Computed values

crystal	case	functional	remark	s-orbital spin population in the atom's PAW sphere [electrons]	p-projected spin density integrated over the atomic PAW sphere [electrons]	spin-up minus spin-down d occupation in the atom's PAW sphere [electrons]
InGaZnO₄ quenched into the amorphous state at 270 K ps⁻¹	In atom (neighbours O at 2.11, 2.15, 2.18, 2.34 and 2.39 Å; H at 1.91 Å; nearest metal Ga at 2.99 Å; 1.91 Å from the defect) at an O vacancy holding one H (charge 0; as H on metal; the missing O was bonded to 2 In and 2 Zn; nearest metals Zn at 1.9 Å, In at 2.0 Å, In at 2.5 Å, Zn at 2.8 Å and In at 3.5 Å)	r2SCAN meta-GGA	a learned potential made the glass; this form is never the stable one in HSE06	-0.001	0.000	0.001